Simulation summary

1. (102) chalcostibite CuSbS2 surface, top layer S, then 2 Cu: r2SCAN+rVV10 surface energy 0.5 J/m2
2. GaN, P–As defect pair (P_N–As_N): HSE binding energy (positive if they attract) (As_N(+1) + P_N(+1) → As_N–P_N(+2)) 1.44 eV, binding energy (positive if they attract) (As_N(+1) + P_N(0) → As_N–P_N(+1)) 0.62 eV, binding energy (positive if they attract) (As_N(0) + P_N(0) → As_N–P_N(0)) -0.02 eV